Simulation summary

With RPBE, we obtain for WSiGe (010) (Cmmm) (slab thickness = 15.9 Å) an electronic density of states near the Fermi level (within about 0.2 eV) of 0.355 states/eV per atom.
With GGA-PBE, we obtain for Ta₂AsP (100) (Imm2) (slab thickness = 8.4 Å) an electronic density of states near the Fermi level (within about 0.2 eV) of 0.550 states/eV per atom.
With GGA-PBE, we obtain for Mg5In (P-62m) (remark: doubtful) an electronic density of states near the Fermi level (within about 0.2 eV) of 0.447 states/eV per atom.
With r²SCAN, we obtain for the (10-10) surface of BaMg2 (P63/mmc) (17.0 Å film) an electronic density of states near the Fermi level (within about 0.2 eV) of 0.856 states/eV per atom.
With GGA-PBEsol, we obtain for vanadium(III) nitride (110) (F4̄3m) (slab thickness = 13.8 Å) an electronic density of states near the Fermi level (within about 0.2 eV) of 0.798 states/eV per atom.
Calculations on Pd₃P (010) (Pnma) (slab thickness = 7.4 Å) with GGA-PBEsol yield an electronic density of states near the Fermi level (within about 0.2 eV) of 0.392 states/eV per atom.
With GGA-PBE, we obtain for ZnPb (110) (Pm3̄m) (slab thickness = 15.5 Å) an electronic density of states near the Fermi level (within about 0.2 eV) of 0.498 states/eV per atom.
Calculations on HfZr₂N₃ (101̄0) (P3̄m1) (slab thickness = 5.6 Å) with GGA-PBE yield an electronic density of states near the Fermi level (within about 0.2 eV) of 0.491 states/eV per atom.
With vdW-DF-cx, we obtain for a (100) slab of tungsten(IV) oxide (around 10 angstroms thick, outermost oxygen swapped out for selenium) an electronic density of states near the Fermi level (within about 0.2 eV) of 0.498 states/eV per atom.
Calculations on HfWN₂ (112̄0) (P6̄m2) (slab thickness = 5.8 Å) with GGA-PBEsol yield an electronic density of states near the Fermi level (within about 0.2 eV) of 0.652 states/eV per atom.
Calculations on the (101̄0) face of breithauptite (nickel monoantimonide) (P6₃/mmc) (slab thickness = 10.3 Å) with GGA-PBE yield an electronic density of states near the Fermi level (within about 0.2 eV) of 0.691 states/eV per atom.
Calculations on TiMo (100) (Cmmm) (slab thickness = 6.3 Å) with r²SCAN yield an electronic density of states near the Fermi level (within about 0.2 eV) of 1.396 states/eV per atom.